r2SCAN+rVV10 gives pseudomorphic Ta on Fe(100) (3 monolayers) a work function of 4.89 eV, a shortest distance from the first layer to substrate Fe of 2.67 Å, a Bader charge per atom of the first layer of 0.34 e, a magnitude of the top layer's Hirshfeld spin moment per atom of 0.09 μB and a top layer's d-band centre relative to the Fermi level of 0.98 eV.

ωB97M-V/SMD//B3LYP-D4 with 12 explicit outer waters plus a DLPNO-CCSD(T) correction found without them gives the ligand exchange reaction [Ga(H2O)6]³⁺ + NO2⁻ → [Ga(NO2)(H2O)5]²⁺ + H2O in water (ligand, in any protonation state: nitrite) (remark: the same calculation in ωB97M-V/SMD missed its lab check; the method's mean absolute error on like measurements is 2.3 log units) a log10 of the binding constant at 25 °C of 4.4.

r²SCAN predicts that an O atom (neighbours Ga at 1.94 Å (which has 6 O), Zn at 1.99 Å (5 O), In at 2.05 Å (3 O), Zn at 2.33 Å (5 O); 3.69 Å from the defect) at an O vacancy (charge +1; the missing O was bonded to 1 In, 2 Ga and 1 Zn; nearest metals In at 1.8 Å, Ga at 2.1 Å, Zn at 2.1 Å, Ga at 2.2 Å and In at 3.8 Å) in amorphous oxide with a metal composition of In:Ga:Zn = 3:1:2 (remark: not checked against measurements; a learned potential made the glass; it may ionize in a larger cell; this form is never the stable one in HSE06) has an isotropic ¹⁷O hyperfine coupling of -27.0 MHz, a principal ¹⁷O hyperfine value (smallest in size) of -20.2 MHz, a principal ¹⁷O hyperfine value (middle in size) of -20.3 MHz and a principal ¹⁷O hyperfine value (largest in size) of -40.4 MHz.

r²SCAN predicts that a free-standing 0.57 nm diameter [111] nanowire of rhodium aluminide (space group #221) (10 atoms per unit cell, composition Al5Rh5, T = 300 K, transport along the wire axis) (remark: not checked against measurements) has a ballistic conductance (Fermi level shifted by -0.2 eV) of 2.00 G₀, a ballistic conductance (Fermi level shifted by -0.1 eV) of 1.77 G₀, a ballistic conductance (Fermi level shifted by +0.1 eV) of 2.67 G₀ and a ballistic conductance (Fermi level shifted by +0.2 eV) of 2.67 G₀.

PBEsol gives Na-Y co-doped wurtzite ZnO with 4.17% Na and 4.17% Y on the cation sites (0 GPa, Zn44Na2Y2O48 quasirandom supercell, single configuration) (remark: not checked against measurements) a longitudinal sound speed along c at open circuit of 6.05 km/s.

r²SCAN gives slip by 1/6[11-2] on (111) in gallium phosphide (space group #216) (glide set, electron-doped to 2×10²⁰ e⁻/cm³) a slip vector length of 2.226 Å.

r2SCAN+rVV10 predicts that the reaction Pb* + F* + Hacac(g) → Pb(acac)* + HF(g) at a top Pb atom (originally bonded to 7 F) on (111)-oriented β-PbF2 surface (1.35 nm^2 surface supercell) (remark: not checked against measurements) has a reaction energy of the ligand's uptake of -0.12 eV.

transition-state theory on ωB97M-V//r2SCAN+rVV10 gives the reaction O-H* + Ru(EtCp)(dmpd) → O-Ru(EtCp)* + Hdmpd (Ru(EtCp)(dmpd) = (2,4-dimethylpentadienyl)(ethylcyclopentadienyl)ruthenium) on a-SiO2 (4.1 OH/nm²) (1.45 nm² supercell, gas pressure 10 Pa) (remark: r2SCAN+rVV10 missed its lab check on sticking probabilities; an approximate top, which may be no true saddle; one patch of a glass that a learned potential made; the slab has a lower form) a Arrhenius activation energy of the reaction from the adsorbed state (250 °C) of 0.74 eV, a log10 of the rate constant of the reaction from the adsorbed state in s⁻¹ (250 °C) of 5.5, a log10 of the reverse rate constant in s⁻¹ (250 °C) of 8.7 and a log10 of the forward rate per site in s⁻¹, ignoring the reverse reaction (250 °C) of 2.9.

PBEsol on rescaled RPBE geometries predicts that interstitial C in Fe (space group Im-3m) (ferromagnetic, most stable site, C next to 6 Fe, C taken from CH4 with release of H2) (remark: the same calculation in RPBE missed its lab check on heats of solution) has a solution energy (without zero-point energy) of 2.11 eV and a solution energy (with zero-point energy from RPBE) of 1.57 eV.

HSE06 at r2SCAN's lattice predicts that C on O's site next to Si on Hf's site in monoclinic HfO2 (space group P21/c) (charge +4, at a 3-fold site of O, C1 symmetry, local vibrational mode: the highest of 3, mainly a stretch of O-C) (remark: its lab check passed, but had no case like this) has a harmonic wavenumber of 1574 cm-1.

r2SCAN+rVV10 predicts that W(NtBu)2(NMe2)2 adsorbed on Si(100)-(2×1), with one OH and one H on each dimer, and every OH on the same side of the row (non-dissociative adsorption, θ = 0.42 nm⁻²) has a shortest hydrogen bond (O-H···N, from the surface's H to the acceptor) of 1.93 Å, a largest change in W-N bond length on adsorption of 0.031 Å and a largest change in C-N bond length on adsorption of 0.012 Å.

harmonic transition-state theory on optB88-vdW//rev-vdW-DF2 gives the MoSi2(110) surface step Si3H8(a) → SiH3SiH2SiH2(a) + H(a) (tetragonal phase, Mo/Si-terminated) (remark: the same calculation in rev-vdW-DF2 missed its lab check on barriers; it probably has a faster way to split) a log10 of the reaction probability per collision from the gas (300 °C) of 0.0.

ωB97M-V//ωB97X-D3(BJ) predicts that the gas-phase dissociation RuO2H⁺ (rearranged) → Ru(O)H⁺ + O (remark: not checked against measurements; unsure, as CCSD(T) disagrees; a ground state's spin is unsure) has a dissociation energy at 0 K of 5.23 eV.

a collision-limit estimate on CCSD(T)//PBE0-D3(BJ) gives the gas-phase reaction AlMeCl2(AsH3) → AlMeCl2 + AsH3 (remark: not checked against measurements) a log10 of an upper bound on the high-pressure rate constant in s⁻¹ (200 °C) of 12.0 and a log10 of an upper bound on the high-pressure rate constant in s⁻¹ (300 °C) of 12.9.

HISS + transition-state theory with r2SCAN prefactors gives interstitial hydrogen in amorphous indium gallium zinc oxide (In:Ga:Zn = 1:2:1) (model 8 (171 atoms/cell)) (remark: a learned potential made the glass; the activation energy is too high, to judge by measurements; the highest saddle's energy is only estimated) a log10 of the defect's diffusivity in cm²/s (at 100 °C, Fermi level at the conduction band minimum, with trapping at charge -1) of -28.4, a log10 of the defect's diffusivity in cm²/s (at 200 °C, Fermi level at the conduction band minimum, with trapping at charge -1) of -22.6, a log10 of the defect's diffusivity in cm²/s (at 300 °C, Fermi level at the conduction band minimum, with trapping at charge -1) of -18.7 and a log10 of the defect's diffusivity in cm²/s (at 400 °C, Fermi level at the conduction band minimum, with trapping at charge -1) of -16.0.

RPBE//rev-vdW-DF2 predicts that the reaction Mo(PhEt)* + O* → Mo(cyclo[C(CHCH3)CHCHCHCHCH])* + OH* on Mo(321) (PhEt: ethylbenzene) has an activation barrier from the separately adsorbed reactants of 1.76 eV.

HSE06 on r2SCAN geometries gives a Zn atom (bonded to 5 O; 3.14 Å from the defect) at an O vacancy (charge 0; the missing O was bonded to 3 Ga; nearest metals Ga at 1.5 Å, Ga at 1.7 Å, Ga at 2.7 Å, Zn at 3.1 Å and Zn at 3.2 Å) in non-crystalline Ga-Zn oxide of metal composition Ga:Zn = 1:1 (remark: such values missed their lab check; a learned potential made the glass) a quadrupole coupling C_Q of ⁶⁷Zn of 13.1 MHz.

scalar-relativistic LDA predicts that the isolated neutral Ga–Ge diatomic system (pair energy minus the sum of the isolated-atom energies, lowest state found) (remark: not checked against measurements) has an interaction energy (0.6 Å apart) of 860.3 eV, an interaction energy (0.7 Å apart) of 502.3 eV, an interaction energy (0.8 Å apart) of 292.9 eV, an interaction energy (0.9 Å apart) of 168.9 eV, an interaction energy (1 Å apart) of 100.4 eV and an interaction energy (1.1 Å apart) of 61.20 eV.

ωB97X-D3(BJ) gives gaseous ZrHCl2⁺ (singlet, cation of: dichlorohydridozirconium) a Hirshfeld charge on the Zr atom of 1.10 e, a Hirshfeld charge on the H atom of -0.09 e and a Hirshfeld charge on each Cl atom of 0.00 e.

r²SCAN predicts that an In atom (neighbours O at 2.11, 2.12, 2.13 and 2.26 Å; nearest metal In at 3.05 Å; 2.15 Å from the defect) with the most spin in its sphere at an O vacancy (charge +1; the missing O was bonded to 2 In and 1 Ga; nearest metals In at 1.9 Å, In at 2.2 Å, Ga at 2.9 Å, Ga at 3.2 Å and Zn at 3.2 Å) in low-density amorphous InGaZnO4 (5.53 g/cm³) (remark: not checked against measurements; a learned potential made the glass; this method's Ga and In couplings were 30 to 70% too small in two measured radicals; the isotropic part lacks core polarization; this form is never the stable one in HSE06) has an isotropic ¹¹⁵In hyperfine coupling of 2520 MHz, a principal ¹¹⁵In hyperfine value (smallest in size) of 2454 MHz, a principal ¹¹⁵In hyperfine value (middle in size) of 2456 MHz and a principal ¹¹⁵In hyperfine value (largest in size) of 2649 MHz.

PBEsol on HSE06 geometries gives the point defect H(i) in hafnium silicate (space group #141) (charge 0, spin 1/2, about C2 symmetry, nucleus: Hf with 8 O at 2.11 to 2.26 Å, 3.23 Å from the atom with the most spin, mean of 2 alike) (remark: this charge is never the stable one) a net spin on the atom (in its Voronoi cell) of 0.004 electrons.

rev-vdW-DF2//r2SCAN+rVV10 predicts that the reaction Hf(NMe2)4 → C8H23HfN4* + H* (by C-H scission; Hf(NMe2)4 = tetrakis(dimethylamido)hafnium) at a full inhibitor layer of acetic acid (bound by AcOH → C2H3O2* + ½ H2; 7.4 per nm²), less one molecule per cell, on W(110) (clean surface) (simulation cell cross-section 1.48 nm²) (remark: not checked against measurements) has a transition-state energy (relative to the separated reactants) of 1.90 eV, an activation barrier (from the adsorbed state) of 2.34 eV and a shift of the transition-state energy by the inhibitor (inhibited less uninhibited surface, each at its best site) of 4.94 eV.

PBEsol gives off-center N on Si's site in calcium monosilicide (space group #63) (remark: not checked against measurements) a formation energy relative to that of N's most stable site (extreme Ca-rich limit, where a native defect costs no energy) of 0.06 eV, a formation energy relative to that of N's most stable site (extreme Si-rich limit, where a native defect costs no energy) of 2.61 eV and a formation energy relative to that of N's most stable site (chemical potentials midway between their two extremes) of 1.33 eV.

RPBE + dilute-defect thermodynamics with r2SCAN vibrations gives Al on Au's site in AuAl (space group P21/m) (site of multiplicity 2 and symmetry m, lowest such form found, cell with β = 92°) (remark: not checked against measurements) a log10 of the equilibrium concentration per lattice site at 400 °C (stoichiometric crystal) of -5.5, a log10 of the equilibrium concentration per lattice site at 400 °C (0.2 at.% excess Al) of -3.0 and a log10 of the equilibrium concentration per lattice site at 400 °C (0.2 at.% excess Au) of -9.5.

CCSD(T)//ωB97X-D3(BJ) gives the gas-phase ion-pair formation e⁻ + IrMeF3 → IrMeF2⁺ + F⁻ + e⁻ (remark: not checked against measurements; a ground state's spin is unsure) a thermochemical threshold energy at 0 K of 9.18 eV.

r²SCAN gives the 90 O atoms in amorphous oxide with a metal composition of In:Ga:Zn = 1:1:2 (defect-free quenched configuration #6) (remark: not checked against measurements; a learned potential made the glass) a standard deviation over atoms of the initial-state O 1s shift of 0.37 eV, a lowest initial-state O 1s binding-energy shift (relative to their mean) of -0.72 eV and a highest initial-state O 1s binding-energy shift (relative to their mean) of 1.36 eV.

harmonic transition-state theory on rev-vdW-DF2 gives the reaction cyclo[C(CH2CH3)CH(O)CHCHCHCH]* → cyclo[C(CH2CH2)CH(O)CHCHCHCH]* + H* on Ru(10-11) (remark: this method missed its lab check on barriers) a log10 of the forward rate constant in s⁻¹ (200 °C) of 7.5, a log10 of the forward rate constant in s⁻¹ (300 °C) of 8.3, a log10 of the forward rate constant in s⁻¹ (400 °C) of 8.8 and a log10 of the backward rate constant in s⁻¹ (300 °C, per site at unit coverages) of 4.8.

r²SCAN predicts that an O atom (bonded to 1 In and 3 Zn; 3.31 Å from the defect) at an O vacancy holding one H (charge +1; as H on metal; the missing O was bonded to 4 Zn; nearest metals Zn at 2.0 Å, Zn at 2.0 Å, Zn at 2.0 Å, Zn at 3.0 Å and Zn at 3.4 Å) in amorphous In-Ga-Zn oxide (In:Ga:Zn = 1:1:4) (remark: not checked against measurements; a learned potential made the glass; without the cell's charged background, about 0.2 eV higher per unit of positive charge; with the core hole its sign may differ) has an initial-state O 1s binding-energy shift (relative to its element's mean in the defect-free film) of -0.13 eV and an initial-state O 1s binding-energy shift (relative to the same atom without the defect) of -0.01 eV.

transition-state theory on r2SCAN+rVV10 predicts that the etch step *OH + *OH → *O + H2O(g) (H2O forming from OH and a neighbouring OH; once the site has reacted with 2 HCl) on bare α-Al2O3(0001) (1.37 nm² cell) (remark: not checked against measurements; the initial surface may have a lower form; the products lie above the transition state) has a log10 of the rate constant of crossing the barrier in s⁻¹ (25 °C) of -12.0, a log10 of the rate constant of crossing the barrier in s⁻¹ (250 °C) of -1.0 and a log10 of the rate constant of crossing the barrier in s⁻¹ (600 °C) of 4.9.

ωB97X-D3(BJ) gives gaseous CFBr2 (name: dibromofluoromethyl radical) a harmonic wavenumber (mode 1 of 6 in ascending order) of 178 cm-1, a harmonic wavenumber (mode 2 of 6 in ascending order) of 319 cm-1, a harmonic wavenumber (mode 3 of 6 in ascending order) of 381 cm-1, a harmonic wavenumber (mode 4 of 6 in ascending order) of 490 cm-1, a harmonic wavenumber (mode 5 of 6 in ascending order) of 863 cm-1 and a harmonic wavenumber (mode 6 of 6 in ascending order) of 1192 cm-1.

DD-RSH-CAM + a hydrogenic model with r2SCAN's band mass gives interstitial Ta in wurtzite InN (space group P63mc) (remark: an unsure finite-size correction; a lower state may be missing; spin-orbit coupling matters here, and is left out; less sure for a partly filled d or f shell; this method missed its lab check) a transition level above valence band (+1/0) of 0.68 eV and a transition level below conduction band (+1/0) of 0.00 eV.

RPBE gives Li on Ti's site in C54 TiSi2 (space group Fddd) (remark: not checked against measurements) a lowest principal value of the elastic dipole (positive if it expands the crystal) of -1.9 eV, a middle principal value of the elastic dipole (positive if it expands the crystal) of 0.9 eV and a highest principal value of the elastic dipole (positive if it expands the crystal) of 3.7 eV.